compound & symmetry & functional & result \\
\hline
BaMoO3(SeO3) & P21/c, no. 14 & r2SCAN & Se rms displacement from equilibrium along a, ⟨u_a²⟩^(1/2), at 298 K 0.081 angstrom; rms displacement of Se along the b axis at 298 K 0.084 angstrom; Se c-axis RMS displacement at 298 K 0.099 angstrom; O rms displacement from equilibrium along a, ⟨u_a²⟩^(1/2), at 298 K 0.119 angstrom; rms displacement of O along the b axis at 298 K 0.111 angstrom; O c-axis RMS displacement at 298 K 0.118 angstrom \\
AgMg2AlTe4 & I-42m, no. 121 & r2SCAN+rVV10 & Ag c-axis RMS displacement at 298 K 0.183 angstrom; Ag RMS displacement ⊥ c at 298 K 0.170 angstrom; Mg c-axis RMS displacement at 298 K 0.141 angstrom; Mg RMS displacement ⊥ c at 298 K 0.141 angstrom; Al c-axis RMS displacement at 298 K 0.119 angstrom; Al RMS displacement ⊥ c at 298 K 0.122 angstrom \\
titanite (calcium titanium silicate) & C2/c, no. 15 & r2SCAN & Ca rms displacement from equilibrium along a, ⟨u_a²⟩^(1/2), at 298 K 0.104 angstrom; rms displacement of Ca along the b axis at 298 K 0.068 angstrom; Ca c-axis RMS displacement at 298 K 0.150 angstrom; Ti rms displacement from equilibrium along a, ⟨u_a²⟩^(1/2), at 298 K 0.067 angstrom; rms displacement of Ti along the b axis at 298 K 0.071 angstrom; Ti c-axis RMS displacement at 298 K 0.077 angstrom \\
Li(O2)4 & R-3m, no. 166 & r2SCAN & Li c-axis RMS displacement at 298 K 0.138 angstrom; Li RMS displacement ⊥ c at 298 K 0.185 angstrom; O c-axis RMS displacement at 298 K 0.145 angstrom; O RMS displacement ⊥ c at 298 K 0.195 angstrom \\